DFT results

Sn<sub>3</sub>SiC [No. 46], under 2 GPa | DFT (r2SCAN) | volume: 20.1 Å^3/atom